{"formula": "gaseous La(OAc)3⁻", "case": "doublet, anion of: tris(acetato)lanthanum", "xc": "ωB97X-D3(BJ)", "remark": "the ion is at best metastable", "distance from the La centre to the nearest ligand O atom [Å]": 2.503, "longest La–O distance from the central atom to a ligand [Å]": 2.546, "min ∠O-La-O [deg]": 52, "max. bond angle O-La-O [deg]": 161}